Formula & Symmetry & System & Functional & Remark & Result \\
\hline
theta-TaN & P-6m2 & -1.2% biaxial strain in the (10-10) plane & MACE-MPA-0 (machine-learned potential) & - & E$_{strain}$ 7.393 meV/atom; mean in-plane normal stress in the tension-positive convention -9.338 GPa \\
MgMnCu$_4$Zn$_2$ & P4/mmm, no. 123 & +3% biaxial strain parallel to (100), zero out-of-plane strain & PET-OMat-S (machine-learned potential) & - & E$_{strain}$ 16.26 meV/atom; mean in-plane normal stress in the tension-positive convention 5.940 GPa \\
Cu2HfSSe2 & C2/m & -1.2% uniaxial strain along [010] & PBEsol & - & theoretical E$_g$^dir 0.567 eV \\
Hf$_6$ZrTiN$_2$ & I4/mmm, no. 139 & - & HSE06 & - & DOS near E$_F$ (about ±0.4 eV) 0.722 states/eV per atom \\
In$_5$Al$_3$PSb$_7$ & Pmm2, no. 25 & same cell size and shape as Ga$_5$Al$_3$PSb$_7$ & WC & - & theoretical energy gap 0.34 eV \\
TlIF$_6$ & R$\bar{3}$m, no. 166 & - & MN12-L & - & theoretical energy gap 3.79 eV \\
MnHg3Se4 & P-43m & spins alternating (001) planes & HSE06 & - & largest atomic spin magnetic moment 4.417 μB \\
Pd$_6$CoIn$_2$ & C2/m, no. 12 & - & PBEsol & - & DOS near E$_F$ (about ±0.2 eV) 0.973 states/eV per atom; spin polarization near the Fermi level -60.01 %; largest atomic spin magnetic moment 1.858 μB \\
Hf$_2$TiWC$_4$ & C2/m, no. 12 & - & SevenNet-0 (machine-learned potential) & without LO-TO splitting & highest phonon wavenumber at q = 0 (without LO–TO splitting) 686 1/cm \\
ordered GaTe$_{0.5}$Se$_{0.5}$ & Ima2, no. 46 & -1.5% (001) biaxial strain & HSE06 & - & atomic volume 25.9 A^3/atom \\
InS & - & sheet & r²SCAN+D3(BJ) & - & conduction band minimum below the vacuum level 4.41 eV \\
Cu$_2$HgTiS$_4$ & I$\bar{4}$2m, no. 121 & +0.75% uniaxial strain parallel to [100] & SevenNet-l3i5 (machine-learned potential) & - & E$_{strain}$ 0.092 meV/atom; uniaxial tensile stress (negative in compression) 0.195 GPa \\
Fe$_8$Pd$_3$Pt$_2$Ni$_3$ & Amm2, no. 38 & - & SevenNet-0 (machine-learned potential) & - & polycrystalline shear modulus in the Voigt-Reuss-Hill approximation 32.08 GPa; E$_{Hill}$ 88.23 GPa; Hill-averaged Poisson ratio 0.375; polycrystalline longitudinal elastic wave velocity v$_l$ 3.874 km s⁻¹; polycrystalline transverse sound velocity 1.732 km s⁻¹; elastic Debye temperature θ$_D$ 247.9 K \\
Mg$_4$Co$_8$Al$_3$Si & Pm$\bar{3}$m, no. 221 & - & SevenNet-l3i5 (machine-learned potential) & - & bulk modulus K 152 GPa \\
IrAuF$_6$ & R$\bar{3}$, no. 148 & - & SevenNet-0 (machine-learned potential) & doubtful: it relaxed to a cell whose proportions differ from the given one's by over 8% & ΔH$_f$ -1.21 eV per atom \\
Ba₂HfNbO₆ (barium hafnium niobium oxide) & No. 225 & biaxially strained by +3% in the (111) plane & HSE12 & - & theoretical energy gap 0.00 eV \\
IrCu & Pm-3m & - & HSE06 & - & DOS near E$_F$ (about ±0.2 eV) 0.428 states/eV per atom; spin polarization near the Fermi level -29.75 %; polycrystalline shear modulus in the Voigt-Reuss-Hill approximation 77.82 GPa; E$_{Hill}$ 211.2 GPa; C11 267.1 GPa; C12 234.7 GPa \\
CsGeBiCl$_6$ & P312, no. 149 & - & mBEEF & - & ΔH$_f$ -1.32 eV per atom \\
NpP & Pm-3m & - & rVV10 & - & Hill-averaged Poisson ratio 0.441; polycrystalline longitudinal elastic wave velocity v$_l$ 3.203 km s⁻¹; polycrystalline transverse sound velocity 1.042 km s⁻¹; elastic Debye temperature θ$_D$ 129.8 K \\
Cu$_3$Te$_6$BrCl$_2$ & P1, no. 1 & - & HSE06 & - & DOS near E$_F$ (about ±0.4 eV) 0.197 states/eV per atom \\
Ta$_4$CdC$_2$As & P$\bar{6}$m2, no. 187 & - & SevenNet-0 (machine-learned potential) & - & ΔH$_f$ -0.51 eV per atom \\
Cs2BaSrTe2F2 & P4mm & at 1.5 GPa & r2SCAN & - & atomic volume 31.6 A^3/atom \\
Y4GaInN6 & C2/m & - & evGW0@r²SCAN & - & theoretical E$_g$^dir 2.242 eV \\
C$_8$H$_{10}$N$_2$ & P2$_1$/c, no. 14 & at a pressure of 8 GPa & TASK & - & reciprocal of the direction-averaged inverse hole effective mass 1.183 mₑ \\
ε-MoO$_3$ & - & +3% uniaxial strain parallel to [100] & r²SCAN+rVV10 & - & E$_{strain}$ 4.174 meV/atom; uniaxial tensile stress (negative in compression) 3.577 GPa \\
NiNb$_2$S$_4$Se$_2$ & C2/m, no. 12 & under +2.4% shear between [001] and [010] & HISS & - & theoretical energy gap 0.00 eV \\
ZnTiGa2 & P4/mmm & - & TM & - & atomic volume 14.6 A^3/atom \\
BeCu2PbSe4 & Fmm2 & - & PBEsol+D3(BJ) & - & DOS near E$_F$ (about ±0.4 eV) 0.481 states/eV per atom \\
ScRhPtSn & I$\bar{4}$m2, no. 119 & - & r2SCAN & - & atomic volume 16.9 A^3/atom \\
MgCdCo2Ni2In2 & P-4m2 & at 4 GPa & LDA & doubtful & atomic volume 13.4 A^3/atom \\
La$_8$P$_3$NS$_3$ & R$\bar{3}$m, no. 166 & +2% (10$\bar{1}$0) biaxial strain & PET-OMat-S (machine-learned potential) & - & E$_{strain}$ 8.720 meV/atom; mean in-plane normal stress in the tension-positive convention 2.321 GPa \\
BeCuGaTe$_3$ & Cc, no. 9 & - & HSE06 & - & theoretical E$_g$^dir 1.887 eV \\